DFT results

Within r2SCAN+rVV10, Ca2Pd2In (C2/c) is found to have an E<sub>form</sub> of -0.75 eV per atom.
Zn<sub>2</sub>SrP<sub>2</sub> (P-3m1) was studied in HSE06 hybrid DFT, where its E<sub>form</sub> equals -0.81 eV per atom.
Sn<sub>7</sub>Zn<sub>8</sub>Cu<sub>16</sub>SiS<sub>32</sub> (Cm) was studied in r2SCANh, where its E<sub>form</sub> equals -0.62 eV per atom.
Within HSE06 hybrid DFT, CdSb<sub>2</sub>O<sub>6</sub> (P-31m) is found to have an E<sub>form</sub> of -1.39 eV per atom.
CrScO<sub>3</sub> (Pnma) was studied in r2SCAN+U, where its E<sub>form</sub> equals -3.14 eV per atom.
AlBiO<sub>3</sub> (Pcca) was studied in r2SCAN+rVV10, where its E<sub>form</sub> equals -2.33 eV per atom.
Within GGA-PBEsol, ordered Hf<sub>0.8</sub>Zr<sub>0.2</sub>N (I4/m) is found to have an E<sub>form</sub> of -1.89 eV per atom.
Within r2SCAN meta-GGA, AgPd<sub>2</sub>Ca<sub>2</sub> (Immm) is found to have an E<sub>form</sub> of -0.61 eV per atom.